GaN, manganese substitutional on gallium complexed with a boron substitutional on gallium, charge -1, spin 5/2, about C1 symmetry, nucleus: Mn with 4 N at 2.07 to 2.12 Å, part of the defect and with the most spin by HSE06 hybrid DFT (remark: not checked against measurements) => ⁵⁵Mn quadrupole coupling constant CQ 12.5 MHz, quadrupole asymmetry parameter 0.23
zinc-blende SiGe in F-43m, Mn on Si's site, an ordered alloy, charge 0, spin 3/2, about C3v symmetry, nucleus: Mn with 4 Ge at 2.45 to 2.51 Å, part of the defect and with the most spin by PBEsol on HSE06 geometries (remark: not checked against measurements; may be spin-contaminated; sensitive to the k-mesh; rough, as it's sensitive to the k-mesh) => ⁵⁵Mn quadrupole coupling constant CQ -51.8 MHz